hybrid DFT (HSE06) predicts that the (001) face of calcium scandium gold telluride CaScAuTe₃ (space group P2₁/m) (d_slab = 9.6 Å) has a calculated smallest direct gap of 1.089 eV.
hybrid DFT (HSE06) gives Ca5Ir3O12 (space group P-62m) a density of states within about 0.4 eV of the Fermi level of 0.286 states/eV per atom.
SevenNet-l3i5 (machine-learned potential) gives the hafnium cobalt silicide HfCoSi (space group P4/nmm) a formation energy of -0.86 eV/atom.
DFT (PBEsol) predicts that the (010) surface of Ag2AsS3 (space group Imm2) (5.7 Å film) has a calculated band gap of 0.00 eV.
DFT (r2SCAN) gives C substituting for N (CN) (site 2 of 2) in B₅N₃P₂ (space group Imm2) (1/21 substitution) a substitution energy of 1.17 eV.
mBEEF predicts that P substituting for Ti (PTi) in Ruddlesden–Popper Sr₃Ti₂O₇ (1/8 substitution) (remark: doubtful: it includes the strain energy of another functional's geometry) has a substitution energy of 5.39 eV.
hybrid DFT (HSE06) gives the (010) surface of ScBi3O6 (space group P21/c) (12.3 Å film) (remark: doubtful: the cell may not be fully relaxed) a calculated smallest direct gap of 3.477 eV.
DFT-LDA gives MgGa₂Se₂Te₂ (space group C2) a volume of 27.4 Å³/atom.
DFT (r2SCAN) predicts that the (11-20) surface of BaCuZn2 (space group R-3m) (6.4 Å film) has a work function of 2.78 eV.
DFT (r2SCAN) gives Ti substituting for Nb in NbSi2 (space group P3112) (1 in 9) a substitution energy of -0.04 eV.
hybrid DFT (HSE06) gives the gadolinium vanadium oxide GdVO₄ (space group I4₁/amd) a calculated widest gap near the Fermi level of 4.464 eV, a calculated gap between filled and empty levels of 4.464 eV and a largest spin moment on one atom of 6.843 μB.
DFT (r2SCAN) predicts that a neutral Co-site vacancy (VCo) in Co-Ni compound Co₃Ni (space group P6₃/mmc) (supercell of 24 atoms, under cobalt-rich conditions) has a formation energy of 2.10 eV.